DFT results

[r2SCAN+rVV10] silver magnesium scandium sulfide (AgMg₂ScS₄) [Cmmm]: bulk modulus = 83 GPa
[hybrid DFT (HSE06)] Na2HgGeS4 [Pmn21]: calculated band gap = 2.5 eV
[r2SCAN+rVV10] Ba-Zn compound Ba₂Zn [I4/mmm], (1 0 7) surface: work function = 2.5 eV
[DFT (r2SCAN)] Mo8O15N [P1]: density = 6.43 g/cm³, energy above competing phases = 27 meV/atom, cohesive energy = 5.83 eV/atom, states at Fermi level = 0.24 per eV per atom
[strained cells' stresses (r2SCAN)] calcium lead tin telluride (CaPb₂SnTe₄) [R3̄m], temperature: 900, bands: hse06, carriers: electrons, doping: 19: longitudinal modulus, as AMSET was given it = 77 GPa
[a fit to the RPA's screening (on r2SCAN's bands)] actinium aluminum nitride (AcAlN₂) [P2₁2₁2₁]: inverse range of the screening = 1.36 Å⁻¹
[linear response in r2SCAN] Zr2Se3 [R-3]: electron-phonon coupling λ in r2SCAN = 0.53
[DFT (r2SCAN)] Li₂C₆H₂O₄·2H₂O [C2/m]: electronic permittivity = 3.08, lowest optical vibration at Γ = 81 cm⁻¹, highest vibration at Γ, with the longitudinal shift = 3581 cm⁻¹, lowest polar vibration = 88 cm⁻¹, static birefringence = 0.27
[r2SCAN+rVV10] Mg₂SeS [R3̄m]: shear modulus = 46 GPa, Young's modulus = 114 GPa
[HSE06+D3] 1T-GeS₂: highest vibration at Γ, without the longitudinal shift, in HSE06 = 417 cm⁻¹, share of the strongest infrared line in the strength of all, in HSE06 = 94 %, strength of the strongest infrared line in HSE06 = 1391 km/mol per formula unit, strength per volume of all the infrared lines in HSE06 = 26.37 km/mol per Å³, frequency of the strongest infrared line in HSE06 = 233 cm⁻¹
[r2SCAN+rVV10] mercury gold telluride (HgAuTe₅) [R3m]: calculated band gap = 0.0 eV
[DFT (r2SCAN)] α-PbO2-type MgF₂, (1 1 1) surface: surface energy = 0.8 J/m²
[r2SCAN+rVV10] PtSiS [Pbca]: shear modulus = 84 GPa, Young's modulus = 214 GPa
[G₀W₀@r2SCAN (with r2SCAN's spin-orbit coupling added)] NbO₂I [Ama2]: calculated least direct gap by G0W0 with spin-orbit coupling = 2.34 eV, calculated excess of the least direct gap over the band gap by G0W0 with spin-orbit coupling = 0.14 eV
[Boltzmann equation in r2SCAN] manganese selenide (MnSe) [P6₃mc]: share of the lattice thermal conductivity that is tunnelling between modes at 300 K by the Boltzmann equation in r2SCAN = 0.67 %, mean width of the phonons, as a share of their frequency, at 300 K by the Boltzmann equation in r2SCAN = 1.62 %
[DFT (r2SCAN)] Li₆La₃Bi₃Te₄O₂₄ [I4₁32], temperature: 300: lattice thermal conductivity in its best direction at 300 K by the Boltzmann equation in r2SCAN = 0.93 W/(m K), mean lattice thermal conductivity with one isotope of each element at 300 K by the Boltzmann equation in r2SCAN = 0.94 W/(m K), share of the heat-carrying phonons' scattering that is by four-phonon collisions at 300 K by the Boltzmann equation in r2SCAN = 17.4 %, free path beyond which half of the heat is carried at 300 K by the Boltzmann equation in r2SCAN = 1.3 nm, lattice thermal conductivity along a at 300 K by the Boltzmann equation in r2SCAN = 0.93 W/(m K), lattice thermal conductivity along b at 300 K by the Boltzmann equation in r2SCAN = 0.93 W/(m K)
[DFT (r2SCAN)] strontium magnesium iridium oxide (SrMgIr₂O₆) [P3̄1m]: formation energy = -1.7 eV per atom
[r2SCAN+U] titanium vanadium oxide (TiV₂O₆) [Pnnm] (remark: without LO-TO splitting): highest zone-center phonon frequency = 840 cm⁻¹
[DFT (r2SCAN)] Ca₅Sn₂Ge₂Te₃ [P4/mmm]: resistivity times mean free path = 35.9 10⁻¹⁶ Ω m², resistivity times mean free path, along the best axis = 24.5 10⁻¹⁶ Ω m², resistivity times mean free path, along the worst axis = 535.8 10⁻¹⁶ Ω m², spin polarisation of the current, negative for the minority spin = 0.00 %
[DFT (r2SCAN)] orthorhombic-II ZrO₂, (0 0 1) surface: ionization potential = 7.3 eV
[DFT (r2SCAN)] Sc₂SbTe [P6₃/mmc]: bulk modulus = 69 GPa
[DFT (r2SCAN)] Ba-La-Hg-Zn compound Ba₂LaHg₂Zn [P4/mmm]: shear modulus = 17 GPa, Young's modulus = 44 GPa
[DFT (r2SCAN)] magnesium tungsten oxide (MgW₆O₁₂) [R3], temperature: 300: lattice thermal conductivity along c at 300 K by the Boltzmann equation in r2SCAN = 15.21 W/(m K)
[DFT (r2SCAN)] manganese osmium carbide (Mn₂Os₃C) [P6̄m2]: net magnetic moment = 0.0 μB per atom